First-principles data

* wurtzite ZnO in P63mc, Cu on Zn's site next to a vacancy of Zn, charge 0, spin 3/2, about C1 symmetry, nucleus: Cu with 4 O at 1.82 to 1.94 Å, part of the defect and with the most spin: DD-PBE0 on HSE06 geometries (remark: transition-metal guests' couplings missed their lab check; sensitive to the k-mesh; rough, as it's sensitive to the k-mesh; the orbital term is left out, and may be large) b(⁶³Cu) in A∥ = a + 2b -26.7 MHz
* alpha-quartz SiO2 in P3221, N on O's site next to interstitial Cu, charge +2, spin 1, about C1 symmetry, nucleus: Cu with 1 N at 1.85 Å and 2 O at 1.91 to 2.21 Å, part of the defect, 1.85 Å from the atom with the most spin: r²SCAN on HSE06 geometries (remark: transition-metal guests' couplings missed their lab check; the orbital term is left out, and may be large) b(⁶³Cu) in A∥ = a + 2b 123 MHz
* diamond cubic Si, substitutional copper (Cu_Si), charge -2, spin 1/2, about Cs symmetry, nucleus: Cu with 4 Si at 2.27 to 2.31 Å, part of the defect, 2.31 Å from the atom with the most spin: PBEsol on HSE06 geometries (remark: transition-metal guests' couplings missed their lab check; the orbital term is left out, and may be large) b(⁶³Cu) in A∥ = a + 2b 48.6 MHz
* diamond (C), substitutional copper (Cu_C), charge +1, spin 1, about C3v symmetry, nucleus: Cu with 7 C at 1.79 to 2.48 Å, part of the defect and with the most spin: PBEsol on HSE06 geometries (remark: transition-metal guests' couplings missed their lab check; the orbital term is left out, and may be large) b(⁶³Cu) in A∥ = a + 2b -78.5 MHz
* sinoite (Si₂N₂O), copper replacing silicon (Cu_Si), charge +1, spin 2, about C1 symmetry, nucleus: Cu with 1 O at 1.78 Å and 3 N at 1.85 to 1.97 Å, part of the defect and with the most spin: r²SCAN on HSE06 geometries (remark: transition-metal guests' couplings missed their lab check; the orbital term is left out, and may be large) b(⁶³Cu) in A∥ = a + 2b -26.8 MHz
* anatase (TiO₂), copper replacing titanium (Cu_Ti), charge 0, spin 3/2, about C2v symmetry, nucleus: Cu with 6 O at 1.96 to 2.02 Å, part of the defect and with the most spin: r²SCAN on HSE06 geometries (remark: transition-metal guests' couplings missed their lab check; a lower, rearranged state exists; the orbital term is left out, and may be large) b(⁶³Cu) in A∥ = a + 2b 0.29 MHz